Task: estimate the r2SCAN, Reuss's bound at 300 K result for TlRaO3 (space group I4/mcm).
Answer: B_R (300 K, r2SCAN) 79.4 GPa

Q: What does r2SCAN, Reuss's bound at 300 K give for YNbN2 (space group No. 194)?
A: The B_R (300 K, r2SCAN) is 238.1 GPa.